Crystal & Symmetry & Theory & Remark & E_mix (ref. BaPtSb and SrPtSb, both P-6m2) [meV per atom] \\
\hline
BaSr2Pt3Sb3 & R32 & LDA+SOC & doubtful: it includes the strain energy of another functional's geometry & 11.53 \\